{"compound": "boron nitride", "space_group": "F-43m", "system": "substitutional V on the B site at a perfect screw dislocation, Burgers vector 1/2⟨110⟩, line along ⟨110⟩, lowest core structure found, one defect per 10.2 Å of line", "method": "HSE06 on r2SCAN geometries", "remark": "not checked against measurements", "transition level above the bulk valence band (0/-1, in the bulk) [eV]": 5.47}
{"compound": "SiC", "space_group": "P63mc", "system": "Be on Si's site at the Si core of the basal 30° Shockley partial, 4H polytype, Burgers vector 1/3⟨1-100⟩, line along ⟨11-20⟩, glide plane (0001), core structure: glide set, with its core atoms paired along the line, one defect per 12.3 Å of line", "method": "r2SCAN", "remark": "not checked against measurements", "transition level above the bulk valence band (0/-1, at the core) [eV]": 1.96, "transition level above the bulk valence band (-1/-2, at the core) [eV]": 2.25, "transition level above the bulk valence band (0/-1, in the bulk) [eV]": 0.14, "transition level above the bulk valence band (-1/-2, in the bulk) [eV]": 0.81}
{"compound": "carbon", "space_group": "Fd-3m", "system": "S dopant on the C lattice site at the Shockley partial with 30° between its line and Burgers vector, Burgers vector 1/6⟨112⟩, line along ⟨110⟩, glide plane (111), core structure: glide set, with its core atoms paired along the line, one defect per 10.1 Å of line", "method": "HSE06 on r2SCAN geometries", "remark": "not checked against measurements", "transition level above the bulk valence band (+1/0, in the bulk) [eV]": 3.65, "transition level above the bulk valence band (0/-1, in the bulk) [eV]": 5.23}
{"compound": "gallium antimonide", "space_group": "F-43m", "system": "cadmium on the gallium sublattice at the Ga-core 30° Shockley partial dislocation, Burgers vector 1/6⟨112⟩, line along ⟨110⟩, glide plane (111), core structure: glide set, with its core atoms paired along the line, one defect per 17.3 Å of line", "method": "HSE06 on r2SCAN geometries", "remark": "not checked against measurements; includes the potential of a charged line, which depends on the cell; an electronic state is unsure", "transition level above the bulk valence band (+1/-1, at the core) [eV]": 0.27}